First-principles data

- orthorhombic Hf10Zn4AlGa [Cmmm, orthorhombic]: DFT (LDA) (remark: doubtful: it includes the strain energy of another functional's geometry) alloy formation enthalpy from the I4/mmm parent compounds Hf5Zn2Al and Hf5Zn2Ga 0.495 meV per atom